Within DFT-r2SCAN, Ti6GeC3 (P21/m) is found to have a colour parameter L* of 73, an a* coordinate in CIELAB color space of 1, a b* of 2 and a CIE 1976 a,b chroma of 3.